DFT results

monoclinic ZnInGeAs3 (space group Cm), substitutional Bi on the Zn site, 1 in 6 / DFT (r2SCAN) / density of electronic states g(E) within roughly 0.4 eV on either side of the Fermi level: 0.120 states/eV per atom
trigonal Cu2Al3 (space group P-3m1), substitutional As on the Cu site, 1 in 12 / MVS / density of electronic states g(E) within roughly 0.4 eV on either side of the Fermi level: 0.225 states/eV per atom
AlB2-type ZrB2 (space group P6/mmm) / hybrid DFT (HSE06) / density of electronic states g(E) within roughly 0.4 eV on either side of the Fermi level: 0.091 states/eV per atom
monoclinic LiSr2RuO6 (space group P21/c) / GAM / density of electronic states g(E) within roughly 0.4 eV on either side of the Fermi level: 0.406 states/eV per atom / spin polarization near the Fermi level: 49.81 % / largest local spin magnetic moment μ_spin: 0.661 μ_B
rhombohedral Zr2Ir3In2 (space group R-3m), substitutional Pt on the Ir site (11-fold site), 16.7% Pt / HSEsol / density of electronic states g(E) within roughly 0.4 eV on either side of the Fermi level: 0.229 states/eV per atom
TiNbWAl (space group F-43m) / HISS / density of electronic states g(E) within roughly 0.4 eV on either side of the Fermi level: 0.317 states/eV per atom
orthorhombic Sc2Zn3In3 (space group Pmmm) / r²SCAN+SOC / density of electronic states g(E) within roughly 0.4 eV on either side of the Fermi level: 0.441 states/eV per atom
monoclinic GdNi2Al5 (space group C2/m) / DFT (r2SCAN) / density of electronic states g(E) within roughly 0.4 eV on either side of the Fermi level: 0.315 states/eV per atom / spin polarization near the Fermi level: 0.95 % / largest local spin magnetic moment μ_spin: 6.832 μ_B
auricupride (AuCu3), substitutional In on the Cu site, 8.33% In / r²SCAN+SOC / density of electronic states g(E) within roughly 0.4 eV on either side of the Fermi level: 0.301 states/eV per atom
hexagonal Ti3Ta2Ge3 (space group P63/mcm) / HSEsol / density of electronic states g(E) within roughly 0.4 eV on either side of the Fermi level: 0.520 states/eV per atom
PtNiCu2Al6 (space group P3m1) / DFT (LDA) (remark: doubtful) / density of electronic states g(E) within roughly 0.4 eV on either side of the Fermi level: 0.201 states/eV per atom
monoclinic Mo5Ge3 (space group C2/c), substitutional Zn on the Ge site (next to 10 Mo), 1 in 12 / DFT (r2SCAN) / density of electronic states g(E) within roughly 0.4 eV on either side of the Fermi level: 0.573 states/eV per atom
monoclinic Ti2IrO5 (space group C2/m) / BEEF-vdW / density of electronic states g(E) within roughly 0.4 eV on either side of the Fermi level: 0.386 states/eV per atom / spin polarization near the Fermi level: 59.90 % / largest local spin magnetic moment μ_spin: 0.574 μ_B
monoclinic HfTaSeS3 (space group Pm) / rev-vdW-DF2 / density of electronic states g(E) within roughly 0.4 eV on either side of the Fermi level: 0.371 states/eV per atom
trigonal Au7In3 (space group P-3c1), substitutional Cu on the Au site (next to 7 Au and 3 In), 1 in 42 / DFT-PBEsol / density of electronic states g(E) within roughly 0.4 eV on either side of the Fermi level: 0.241 states/eV per atom
W2MoVSe8 (space group Pmm2), neutral W vacancy (site 1 of 2), 24-atom cell / v2-sregTM (remark: doubtful: a missing or small moment may come from starting with too little spin, or none) / density of electronic states g(E) within roughly 0.4 eV on either side of the Fermi level: 0.632 states/eV per atom
tetragonal BaPdCuSb2 (space group P4/nmm), neutral Cu on the Sb site (5-fold site), 30-atom cell / r²SCAN+SOC / density of electronic states g(E) within roughly 0.4 eV on either side of the Fermi level: 0.389 states/eV per atom
orthorhombic Sc5Si2Bi (space group Fmmm), neutral Si on the Bi site, 32-atom cell / r²SCAN+D3(BJ) / density of electronic states g(E) within roughly 0.4 eV on either side of the Fermi level: 1.066 states/eV per atom
W2TiMoTe8 (space group P3m1), Nb substituting for W (site 1 of 2), 1 in 6 / rVV10 / density of electronic states g(E) within roughly 0.4 eV on either side of the Fermi level: 0.408 states/eV per atom
tetragonal V2Ru3 (space group I4/mmm) / hybrid DFT (HSE06) / density of electronic states g(E) within roughly 0.4 eV on either side of the Fermi level: 0.469 states/eV per atom
cubic ScRhNiZn (space group F-43m) / DFT (LDA) / density of electronic states g(E) within roughly 0.4 eV on either side of the Fermi level: 0.482 states/eV per atom
triclinic Si5CGe4 (space group P1), substitutional Sb on the Ge site (site 4 of 4), 1 in 12 / DFT (LDA) / density of electronic states g(E) within roughly 0.4 eV on either side of the Fermi level: 0.115 states/eV per atom
orthorhombic ZrNbMo (space group Imma) / TM / density of electronic states g(E) within roughly 0.4 eV on either side of the Fermi level: 1.097 states/eV per atom
rhombohedral SnGe6 (space group R-3m) / EV93 / density of electronic states g(E) within roughly 0.4 eV on either side of the Fermi level: 0.038 states/eV per atom
WRuCoSi3 (space group Pmm2) / OFR2 / density of electronic states g(E) within roughly 0.4 eV on either side of the Fermi level: 0.418 states/eV per atom
monoclinic Mg4Pt5Sn6 (space group Cm), neutral Mg on the Pt site (site 4 of 5), 45-atom cell / r²SCAN+D3(BJ) / density of electronic states g(E) within roughly 0.4 eV on either side of the Fermi level: 0.361 states/eV per atom
MnFe2PtNi12 (space group I4/mmm), neutral Fe vacancy, 32-atom cell / vdW-DF2 / density of electronic states g(E) within roughly 0.4 eV on either side of the Fermi level: 1.158 states/eV per atom / spin polarization near the Fermi level: -34.45 % / total spin moment per cell: 29.21 μ_B / largest local spin magnetic moment μ_spin: 3.371 μ_B
Sr3Zn3Al (space group P-1), neutral Zn-on-Sr antisite (7-fold site), 28-atom cell / r²SCAN+D4 / density of electronic states g(E) within roughly 0.4 eV on either side of the Fermi level: 0.609 states/eV per atom
orthorhombic La6AgIn5 (space group Cmmm) / DFT-PBEsol / density of electronic states g(E) within roughly 0.4 eV on either side of the Fermi level: 0.897 states/eV per atom
tetragonal La2Cu4Ga3Sn (space group P-4m2), neutral Cu on the Ga site (4-fold site), 30-atom cell / HISS / density of electronic states g(E) within roughly 0.4 eV on either side of the Fermi level: 0.410 states/eV per atom
USb2 (space group P4/nmm), Si substituting for Sb (5-fold site), 1 in 16 / DFT-PBEsol / density of electronic states g(E) within roughly 0.4 eV on either side of the Fermi level: 2.165 states/eV per atom / spin polarization near the Fermi level: 3.05 % / total spin moment per cell: 0.529 μ_B / largest local spin magnetic moment μ_spin: 1.761 μ_B
trigonal ordered Ta1.5Nb0.5CN (space group P3m1) / DFT-PBEsol / density of electronic states g(E) within roughly 0.4 eV on either side of the Fermi level: 0.575 states/eV per atom